Simulation summary

1. CdGeAsP (I212121, orthorhombic), temperature: 300, mass of: Cd, mass: 65.4: Boltzmann equation in r2SCAN, with Cd's mass set to 65.4 share of the lattice thermal conductivity that is tunnelling between modes at 300 K by the Boltzmann equation in r2SCAN, with one element's mass changed 0.85 %, share of the heat-carrying phonons' scattering that is by four-phonon collisions at 300 K by the Boltzmann equation in r2SCAN, with one element's mass changed 11.5 %, free path beyond which half of the heat is carried at 300 K by the Boltzmann equation in r2SCAN, with one element's mass changed 222.3 nm, lattice thermal conductivity along a at 300 K by the Boltzmann equation in r2SCAN, with one element's mass changed 10.23 W/(m K), lattice thermal conductivity along b at 300 K by the Boltzmann equation in r2SCAN, with one element's mass changed 10.93 W/(m K), lattice thermal conductivity along c at 300 K by the Boltzmann equation in r2SCAN, with one element's mass changed 10.16 W/(m K)
2. NaAlO2 (Pna21, orthorhombic), temperature: 300, mass of: Na, mass: 6.9: Boltzmann equation in r2SCAN, with Na's mass set to 6.9 share of the lattice thermal conductivity that is tunnelling between modes at 300 K by the Boltzmann equation in r2SCAN, with one element's mass changed 4.00 %, share of the heat-carrying phonons' scattering that is by four-phonon collisions at 300 K by the Boltzmann equation in r2SCAN, with one element's mass changed 7.0 %, free path beyond which half of the heat is carried at 300 K by the Boltzmann equation in r2SCAN, with one element's mass changed 46.2 nm, lattice thermal conductivity along a at 300 K by the Boltzmann equation in r2SCAN, with one element's mass changed 11.59 W/(m K), lattice thermal conductivity along b at 300 K by the Boltzmann equation in r2SCAN, with one element's mass changed 14.70 W/(m K), lattice thermal conductivity along c at 300 K by the Boltzmann equation in r2SCAN, with one element's mass changed 13.09 W/(m K)
3. alpha-GeS, temperature: 300, mass of: S, mass: 79.0: Boltzmann equation in r2SCAN+rVV10, with S's mass set to 79 share of the lattice thermal conductivity that is tunnelling between modes at 300 K by the Boltzmann equation in r2SCAN, with one element's mass changed 3.00 %, share of the heat-carrying phonons' scattering that is by four-phonon collisions at 300 K by the Boltzmann equation in r2SCAN, with one element's mass changed 9.0 %, free path beyond which half of the heat is carried at 300 K by the Boltzmann equation in r2SCAN, with one element's mass changed 21.1 nm, lattice thermal conductivity along a at 300 K by the Boltzmann equation in r2SCAN, with one element's mass changed 1.60 W/(m K), lattice thermal conductivity along b at 300 K by the Boltzmann equation in r2SCAN, with one element's mass changed 10.51 W/(m K), lattice thermal conductivity along c at 300 K by the Boltzmann equation in r2SCAN, with one element's mass changed 4.08 W/(m K)
4. MgZn4Te5 (I-4m2, tetragonal), temperature: 300, mass of: Mg, mass: 65.4: Boltzmann equation in r2SCAN+rVV10, with Mg's mass set to 65.4 share of the lattice thermal conductivity that is tunnelling between modes at 300 K by the Boltzmann equation in r2SCAN, with one element's mass changed 1.33 %, share of the heat-carrying phonons' scattering that is by four-phonon collisions at 300 K by the Boltzmann equation in r2SCAN, with one element's mass changed 24.2 %, free path beyond which half of the heat is carried at 300 K by the Boltzmann equation in r2SCAN, with one element's mass changed 282.8 nm, lattice thermal conductivity along a at 300 K by the Boltzmann equation in r2SCAN, with one element's mass changed 12.86 W/(m K), lattice thermal conductivity along b at 300 K by the Boltzmann equation in r2SCAN, with one element's mass changed 12.86 W/(m K), lattice thermal conductivity along c at 300 K by the Boltzmann equation in r2SCAN, with one element's mass changed 8.22 W/(m K)
5. Bi2Al4O9 (Pbam), temperature: 300, mass of: Bi, mass: 40.0: Boltzmann equation in r2SCAN, with Bi's mass set to 40 share of the lattice thermal conductivity that is tunnelling between modes at 300 K by the Boltzmann equation in r2SCAN, with one element's mass changed 5.86 %, share of the heat-carrying phonons' scattering that is by four-phonon collisions at 300 K by the Boltzmann equation in r2SCAN, with one element's mass changed 4.8 %, free path beyond which half of the heat is carried at 300 K by the Boltzmann equation in r2SCAN, with one element's mass changed 68.6 nm, lattice thermal conductivity along a at 300 K by the Boltzmann equation in r2SCAN, with one element's mass changed 8.45 W/(m K), lattice thermal conductivity along b at 300 K by the Boltzmann equation in r2SCAN, with one element's mass changed 10.81 W/(m K), lattice thermal conductivity along c at 300 K by the Boltzmann equation in r2SCAN, with one element's mass changed 12.21 W/(m K)
6. MgTe (F-43m), temperature: 300, mass of: Mg, mass: 112.4: Boltzmann equation in r2SCAN, with Mg's mass set to 112.4 share of the lattice thermal conductivity that is tunnelling between modes at 300 K by the Boltzmann equation in r2SCAN, with one element's mass changed 0.85 %, share of the heat-carrying phonons' scattering that is by four-phonon collisions at 300 K by the Boltzmann equation in r2SCAN, with one element's mass changed 16.6 %, free path beyond which half of the heat is carried at 300 K by the Boltzmann equation in r2SCAN, with one element's mass changed 104.5 nm, lattice thermal conductivity along a at 300 K by the Boltzmann equation in r2SCAN, with one element's mass changed 9.21 W/(m K), lattice thermal conductivity along b at 300 K by the Boltzmann equation in r2SCAN, with one element's mass changed 9.21 W/(m K), lattice thermal conductivity along c at 300 K by the Boltzmann equation in r2SCAN, with one element's mass changed 9.21 W/(m K)
7. GaAl4Sb5 (I-4, tetragonal), temperature: 300, mass of: Ga, mass: 27.0: Boltzmann equation in r2SCAN+rVV10, with Ga's mass set to 27 share of the lattice thermal conductivity that is tunnelling between modes at 300 K by the Boltzmann equation in r2SCAN, with one element's mass changed 0.37 %, share of the heat-carrying phonons' scattering that is by four-phonon collisions at 300 K by the Boltzmann equation in r2SCAN, with one element's mass changed 19.8 %, free path beyond which half of the heat is carried at 300 K by the Boltzmann equation in r2SCAN, with one element's mass changed 335.5 nm, lattice thermal conductivity along a at 300 K by the Boltzmann equation in r2SCAN, with one element's mass changed 48.57 W/(m K), lattice thermal conductivity along b at 300 K by the Boltzmann equation in r2SCAN, with one element's mass changed 48.57 W/(m K), lattice thermal conductivity along c at 300 K by the Boltzmann equation in r2SCAN, with one element's mass changed 46.40 W/(m K)
8. K2ZnS2 (Ibam), temperature: 300, mass of: K, mass: 200.0: Boltzmann equation in r2SCAN, with K's mass set to 200 share of the lattice thermal conductivity that is tunnelling between modes at 300 K by the Boltzmann equation in r2SCAN, with one element's mass changed 6.89 %, share of the heat-carrying phonons' scattering that is by four-phonon collisions at 300 K by the Boltzmann equation in r2SCAN, with one element's mass changed 16.2 %, free path beyond which half of the heat is carried at 300 K by the Boltzmann equation in r2SCAN, with one element's mass changed 25.0 nm, lattice thermal conductivity along a at 300 K by the Boltzmann equation in r2SCAN, with one element's mass changed 1.21 W/(m K), lattice thermal conductivity along b at 300 K by the Boltzmann equation in r2SCAN, with one element's mass changed 0.97 W/(m K), lattice thermal conductivity along c at 300 K by the Boltzmann equation in r2SCAN, with one element's mass changed 1.85 W/(m K)
9. ε-Lu2S3, temperature: 300, mass of: Lu, mass: 114.8: Boltzmann equation in r2SCAN, with Lu's mass set to 114.8 share of the lattice thermal conductivity that is tunnelling between modes at 300 K by the Boltzmann equation in r2SCAN, with one element's mass changed 2.51 %, share of the heat-carrying phonons' scattering that is by four-phonon collisions at 300 K by the Boltzmann equation in r2SCAN, with one element's mass changed 5.3 %, free path beyond which half of the heat is carried at 300 K by the Boltzmann equation in r2SCAN, with one element's mass changed 100.2 nm, lattice thermal conductivity along a at 300 K by the Boltzmann equation in r2SCAN, with one element's mass changed 6.56 W/(m K), lattice thermal conductivity along b at 300 K by the Boltzmann equation in r2SCAN, with one element's mass changed 6.56 W/(m K), lattice thermal conductivity along c at 300 K by the Boltzmann equation in r2SCAN, with one element's mass changed 8.13 W/(m K)
10. chalcopyrite MgSiAs2, temperature: 300, mass of: Mg, mass: 65.4: Boltzmann equation in r2SCAN, with Mg's mass set to 65.4 share of the lattice thermal conductivity that is tunnelling between modes at 300 K by the Boltzmann equation in r2SCAN, with one element's mass changed 1.08 %, share of the heat-carrying phonons' scattering that is by four-phonon collisions at 300 K by the Boltzmann equation in r2SCAN, with one element's mass changed 8.4 %, free path beyond which half of the heat is carried at 300 K by the Boltzmann equation in r2SCAN, with one element's mass changed 190.1 nm, lattice thermal conductivity along a at 300 K by the Boltzmann equation in r2SCAN, with one element's mass changed 13.60 W/(m K), lattice thermal conductivity along b at 300 K by the Boltzmann equation in r2SCAN, with one element's mass changed 13.60 W/(m K), lattice thermal conductivity along c at 300 K by the Boltzmann equation in r2SCAN, with one element's mass changed 12.40 W/(m K)
11. perovskite PrScO3, temperature: 300, mass of: Pr, mass: 87.6: Boltzmann equation in r2SCAN, with Pr's mass set to 87.6 share of the lattice thermal conductivity that is tunnelling between modes at 300 K by the Boltzmann equation in r2SCAN, with one element's mass changed 8.23 %, share of the heat-carrying phonons' scattering that is by four-phonon collisions at 300 K by the Boltzmann equation in r2SCAN, with one element's mass changed 8.1 %, free path beyond which half of the heat is carried at 300 K by the Boltzmann equation in r2SCAN, with one element's mass changed 50.5 nm, lattice thermal conductivity along a at 300 K by the Boltzmann equation in r2SCAN, with one element's mass changed 5.15 W/(m K), lattice thermal conductivity along b at 300 K by the Boltzmann equation in r2SCAN, with one element's mass changed 5.81 W/(m K), lattice thermal conductivity along c at 300 K by the Boltzmann equation in r2SCAN, with one element's mass changed 5.80 W/(m K)
12. Al2BiAs (I-42d, tetragonal), temperature: 300, mass of: Bi, mass: 121.8: Boltzmann equation in r2SCAN+rVV10, with Bi's mass set to 121.8 share of the lattice thermal conductivity that is tunnelling between modes at 300 K by the Boltzmann equation in r2SCAN, with one element's mass changed 0.48 %, share of the heat-carrying phonons' scattering that is by four-phonon collisions at 300 K by the Boltzmann equation in r2SCAN, with one element's mass changed 14.8 %, free path beyond which half of the heat is carried at 300 K by the Boltzmann equation in r2SCAN, with one element's mass changed 348.7 nm, lattice thermal conductivity along a at 300 K by the Boltzmann equation in r2SCAN, with one element's mass changed 29.04 W/(m K), lattice thermal conductivity along b at 300 K by the Boltzmann equation in r2SCAN, with one element's mass changed 29.04 W/(m K), lattice thermal conductivity along c at 300 K by the Boltzmann equation in r2SCAN, with one element's mass changed 25.38 W/(m K)
13. MgZn3S4 (P-43m, cubic), temperature: 300, mass of: Mg, mass: 65.4: Boltzmann equation in r2SCAN+rVV10, with Mg's mass set to 65.4 share of the lattice thermal conductivity that is tunnelling between modes at 300 K by the Boltzmann equation in r2SCAN, with one element's mass changed 1.12 %, share of the heat-carrying phonons' scattering that is by four-phonon collisions at 300 K by the Boltzmann equation in r2SCAN, with one element's mass changed 20.7 %, free path beyond which half of the heat is carried at 300 K by the Boltzmann equation in r2SCAN, with one element's mass changed 281.2 nm, lattice thermal conductivity along a at 300 K by the Boltzmann equation in r2SCAN, with one element's mass changed 28.54 W/(m K), lattice thermal conductivity along b at 300 K by the Boltzmann equation in r2SCAN, with one element's mass changed 28.54 W/(m K), lattice thermal conductivity along c at 300 K by the Boltzmann equation in r2SCAN, with one element's mass changed 28.54 W/(m K)
14. La4O4SeS2 (Amm2, orthorhombic), temperature: 300, mass of: Se, mass: 32.1: Boltzmann equation in r2SCAN, with Se's mass set to 32.1 share of the lattice thermal conductivity that is tunnelling between modes at 300 K by the Boltzmann equation in r2SCAN, with one element's mass changed 3.02 %, share of the heat-carrying phonons' scattering that is by four-phonon collisions at 300 K by the Boltzmann equation in r2SCAN, with one element's mass changed 4.3 %, free path beyond which half of the heat is carried at 300 K by the Boltzmann equation in r2SCAN, with one element's mass changed 51.0 nm, lattice thermal conductivity along a at 300 K by the Boltzmann equation in r2SCAN, with one element's mass changed 6.92 W/(m K), lattice thermal conductivity along b at 300 K by the Boltzmann equation in r2SCAN, with one element's mass changed 8.57 W/(m K), lattice thermal conductivity along c at 300 K by the Boltzmann equation in r2SCAN, with one element's mass changed 4.21 W/(m K)
15. SrCa2Y6O12 (P-6), temperature: 300, mass of: Sr, mass: 137.3: Boltzmann equation in r2SCAN, with Sr's mass set to 137.3 share of the lattice thermal conductivity that is tunnelling between modes at 300 K by the Boltzmann equation in r2SCAN, with one element's mass changed 37.12 %, share of the heat-carrying phonons' scattering that is by four-phonon collisions at 300 K by the Boltzmann equation in r2SCAN, with one element's mass changed 13.7 %, free path beyond which half of the heat is carried at 300 K by the Boltzmann equation in r2SCAN, with one element's mass changed 2.5 nm, lattice thermal conductivity along a at 300 K by the Boltzmann equation in r2SCAN, with one element's mass changed 1.17 W/(m K), lattice thermal conductivity along b at 300 K by the Boltzmann equation in r2SCAN, with one element's mass changed 1.17 W/(m K), lattice thermal conductivity along c at 300 K by the Boltzmann equation in r2SCAN, with one element's mass changed 2.86 W/(m K)
16. CuCd2GaS4 (I-42m, tetragonal), temperature: 300, grain: 20, mass of: Ga, mass: 114.8: Boltzmann equation in r2SCAN, with Ga's mass set to 114.8 share of the lattice thermal conductivity that is tunnelling between modes at 300 K by the Boltzmann equation in r2SCAN, with one element's mass changed 2.11 %, share of the heat-carrying phonons' scattering that is by four-phonon collisions at 300 K by the Boltzmann equation in r2SCAN, with one element's mass changed 17.9 %, free path beyond which half of the heat is carried at 300 K by the Boltzmann equation in r2SCAN, with one element's mass changed 117.4 nm, lattice thermal conductivity along a at 300 K by the Boltzmann equation in r2SCAN, with one element's mass changed 6.07 W/(m K), lattice thermal conductivity along b at 300 K by the Boltzmann equation in r2SCAN, with one element's mass changed 6.07 W/(m K), lattice thermal conductivity along c at 300 K by the Boltzmann equation in r2SCAN, with one element's mass changed 5.60 W/(m K)